Compound; Symmetry; Method; Electronic DOS at the Fermi energy [per eV per atom]
tetragonal W2Si; I4/mcm; r²SCAN; 0.54